Computed values

According to r2SCAN+rVV10, C5H8NO4Tl [P2_1, No. 4] has a bulk modulus of 21 GPa.